DFT results

At the HSE06 on r2SCAN+rVV10 geometries level, Pca2₁ Hf0.75Zr0.25O2 with 3.12% Ge on the cation sites (zero stress, single Hf23Zr8GeO64 SQS, lowest-energy unconstrained switching path found, 32 f.u. reversed) shows a computed E_gap (at the transition state) of 6.04 eV.